Simulation summary

## AgIn₂AsSe₂ (space group I-4m2, no. 119)
DFT-r2SCAN results
remark: doubtful
lattice contribution to the c-axis thermal conductivity at 300 K: 0.997 W/m-K

## InGaAl₂Sb₄ (space group P-4m2, no. 115)
DFT-r2SCAN results
remark: doubtful
lattice contribution to the c-axis thermal conductivity at 300 K: 15.84 W/m-K

## Al₃BN₂P₂ (space group P-4m2, no. 115)
DFT-r2SCAN results
remark: doubtful
lattice contribution to the c-axis thermal conductivity at 300 K: 70.45 W/m-K

## In₂GaAl₂Sb₅ (space group R3m, no. 160)
DFT-r2SCAN results
remark: doubtful: two programs disagree under PBEsol
lattice contribution to the c-axis thermal conductivity at 300 K: 9.224 W/m-K